compound	symmetry	system	method	cell volume per atom [Å³/atom]
Ru3Ir	Pmm2	-0.75% biaxial strain in the (010) plane	DFT (r2SCAN)	13.6